Calculated properties

low-density a-InGaZnO4 (ρ = 4.75 g/cm³), O atom (bonded to 2 In and 2 Zn; to 2 In, 1 Ga and 1 Zn without the defect; 2.18 Å from the defect) at an O vacancy holding one H (charge -1; as H on metal; the missing O was bonded to 1 In, 1 Ga and 2 Zn; nearest metals Zn at 1.7 Å, Ga at 2.0 Å, Zn at 2.3 Å, In at 2.5 Å and Zn at 3.2 Å)
functional: DFT (r2SCAN)
remark: such values missed their lab check; a learned potential made the glass; it may ionize in a larger cell; metals trap two of the electrons, and in HSE06 such forms are almost never as stable as charge +1
quadrupole coupling C_Q of ¹⁷O: -1.30 MHz
field-gradient asymmetry η: 0.78